DFT results

- InGaZnO₄ with an amorphous structure, O atom (of a hydroxyl; neighbours Ga at 1.90 Å (which has 4 O), In at 2.29 Å (5 O); H at 0.985 Å; 0.98 Å from the defect) at interstitial H (charge +1; as a hydroxyl; nearest metals Ga at 2.4 Å, Zn at 2.5 Å, In at 2.7 Å, Ga at 2.8 Å and In at 3.1 Å): r2SCAN ΔSCF (remark: a learned potential made the glass; without the cell's charged background, about 0.2 eV higher per unit of positive charge) O 1s binding energy relative to the average for oxygen in the defect-free film 1.16 eV
- amorphous indium gallium zinc oxide with an atomic ratio of In:Ga:Zn = 5:1:3, O atom (neighbours Ga at 1.85 Å (which has 4 O), Zn at 1.97 Å (4 O), In at 2.11 Å (5 O), Zn at 2.46 Å (3 O); 3.19 Å from the defect) at an O vacancy (charge 0; the missing O was bonded to 2 In and 2 Zn; nearest metals Zn at 1.7 Å, Zn at 1.8 Å, In at 2.4 Å, In at 2.7 Å and Zn at 2.7 Å): LAK ΔSCF on r2SCAN geometries (remark: not checked against measurements; a learned potential made the glass) O 1s binding energy relative to the average for oxygen in the defect-free film 0.31 eV
- pristine bixbyite-type In₂O₃(111), O atom (in ClMoO2; bonded to Mo, and to In of the surface; one of 2 alike) of the adsorbed product of the step MoO2Cl2 → MoO2Cl* + Cl*, adsorbed at an areal density of 0.56/nm²: r2SCAN ΔSCF on r2SCAN+rVV10 geometries (remark: not checked against measurements; the product may have lower forms) O 1s CLS vs. Mo-bonded O in gas-phase MoO₂Cl₂ -1.90 eV, O 1s binding-energy shift excluding final-state relaxation, relative to O bound to Mo in gaseous MoO₂Cl₂ -0.52 eV, screening term in ΔEB(O 1s) relative to Mo-bound O in MoO₂Cl₂(g) -1.38 eV
- uncovered (0001) face of ruthenium, O atom (bonded to C and Si, and to Ru of the surface; one of 3 alike) of intact adsorbed Si(OEt)4, adsorbed at an areal density of 0.99/nm²: r2SCAN ΔSCF on r2SCAN+rVV10 geometries (remark: not checked against measurements; the hole is probably overscreened in this small cell) core-level O 1s binding-energy shift (relative to O bonded to C and Si in gaseous Si(OEt)4, after adding the adsorbate-free surface's work function) 0.68 eV, final-state (screening) part of the O 1s shift (relative to O bonded to C and Si in gaseous Si(OEt)4, after adding the adsorbate-free surface's work function) -2.41 eV
- α-cristobalite SiO₂(101) with 4.9 Q³ silanols/nm², O atom (in a molecule with no bond to the surface; bonded to C and Si; accepting an H bond from O) of intact adsorbed SiMe3(OMe), adsorbed at an areal density of 0.61/nm²: PBEsol ΔSCF on r2SCAN+rVV10 geometries (remark: not checked against measurements) core-level O 1s binding-energy shift (relative to O bonded to C and Si in gaseous SiMe3(OMe)) 0.42 eV
- amorphous In-Ga-Zn oxide (In:Ga:Zn = 2:1:3), O atom (neighbours Zn at 1.94 Å (which has 4 O), Zn at 2.02 Å (4 O), In at 2.05 Å (5 O); 2.37 Å from the defect) at interstitial H (charge -1; as H on metal; nearest metals Zn at 1.6 Å, Zn at 1.9 Å, Zn at 2.1 Å, Zn at 2.3 Å and Zn at 3.0 Å): LAK ΔSCF on r2SCAN geometries (remark: not checked against measurements; a learned potential made the glass; usually not the lowest form at this charge; without the cell's charged background, about 0.2 eV higher per unit of positive charge) O 1s binding energy relative to the average for oxygen in the defect-free film -0.59 eV
- amorphous ternary oxide containing gallium and zinc in a mole ratio of 1 to 2, O atom (of a hydroxyl; neighbours Ga at 1.89 Å (which has 4 O), Ga at 2.05 Å (5 O); H at 1.008 Å; 1.01 Å from the defect) at interstitial H (charge -1; as a hydroxyl; nearest metals Ga at 2.3 Å, Ga at 2.5 Å, Ga at 2.6 Å, Zn at 3.1 Å and Zn at 3.1 Å): HSE06 ΔSCF on r2SCAN geometries (remark: a learned potential made the glass; metals trap two of the electrons, and in HSE06 such forms are almost never as stable as charge +1; without the cell's charged background, about 0.2 eV higher per unit of positive charge) O 1s binding energy relative to the average for oxygen in the defect-free film 1.32 eV
- amorphous ternary oxide containing indium and zinc in a mole ratio of 1 to 1, O atom (neighbours Zn at 1.96 Å (which has 4 O), In at 2.07 Å (5 O), In at 2.12 Å (5 O); 2.57 Å from the defect) at interstitial H (charge -1; as H on metal; nearest metals Zn at 1.7 Å, In at 1.8 Å, Zn at 2.7 Å, Zn at 2.8 Å and Zn at 2.8 Å): LAK ΔSCF on r2SCAN geometries (remark: not checked against measurements; a learned potential made the glass; usually not the lowest form at this charge; without the cell's charged background, about 0.2 eV higher per unit of positive charge) O 1s binding energy relative to the average for oxygen in the defect-free film -0.18 eV
- beta-gallium(III) oxide, defect pair of interstitial O and interstitial O (Oᵢ–Oᵢ), charge +2, on the O site with 3 Ga at 1.84 to 1.94 Å, atom: O with 2 O at 1.42 to 1.44 Å, part of the defect: PBEsol ΔSCF on r2SCAN geometries (remark: such values missed their lab check; less sure, as charge may have moved towards the hole) O 1s core-level binding energy shift relative to the average over O sites in the perfect crystal 5.19 eV
- monoclinic hafnia, defect pair of interstitial F and interstitial H (Fᵢ–Hᵢ), charge 0, atom: O with 1 H at 0.97 Å, 3 Hf at 2.19 to 2.35 Å, 1 F at 2.24 Å and 2 O at 2.50 to 2.68 Å, 1.0 Å from the defect: PBEsol ΔSCF on r2SCAN geometries (remark: such values missed their lab check) O 1s BE shift referenced to the same crystallographic site in the pristine host 1.76 eV, O 1s core-level binding energy shift relative to the average over O sites in the perfect crystal 1.52 eV
- bare CoSi2(111), ending in a Si-Co-Si trilayer, O atom (bonded to C, and to Si of the surface) of intact adsorbed acetone, coverage 0.91 per nm²: RPBE ΔSCF on r2SCAN+rVV10 geometries (remark: not checked against measurements; a bond of the surface opens) core-level O 1s binding-energy shift (relative to O bonded to C in gaseous acetone, after adding the adsorbate-free surface's work function) -2.02 eV
- amorphous In-Ga oxide (In:Ga = 1:1), O atom (neighbours In at 2.19 Å (which has 4 O), In at 2.20 Å (5 O), In at 2.21 Å (6 O), In at 2.24 Å (5 O); 2.76 Å from the defect) at an O vacancy (charge 0; the missing O was bonded to 2 In and 1 Ga; nearest metals Ga at 1.7 Å, In at 1.9 Å, In at 2.0 Å, Ga at 3.7 Å and In at 3.7 Å): LAK ΔSCF on r2SCAN geometries (remark: not checked against measurements; a learned potential made the glass; the structure isn't a minimum in HSE06) O 1s binding energy relative to the average for oxygen in the defect-free film -0.21 eV